{"formula": "YAcNa2S4", "sg": "P2/m, #10", "case": "V_Ac×, 32-atom host supercell, chemical potentials taken from the elemental phases", "xc": "MACE-MPA-0 (machine-learned potential)", "formation energy [eV]": 8.50}
{"formula": "Sn3NbS8", "case": "V_Sn× (site 2 of 2) in a sheet, 36 atoms per supercell", "xc": "PBEsol", "density of states within about 0.4 eV of the Fermi level [states/eV per atom]": 0.285}